Calculations on Y₂O₂(O₂) (#12) with r²SCANh yield a computed least direct gap of 5.59 eV, a computed band gap with spin-orbit coupling of 5.40 eV, a density of 5.23 g/cm³ and an energy above competing phases of 7 meV/atom.

Calculations on P (P63/mmc) with Meep, on r²SCAN+D4 with the gap of HSE06 yield a wire-grid extinction ratio at 193 nm of 26.7 dB and a wire-grid transmittance at 193 nm of 29 %.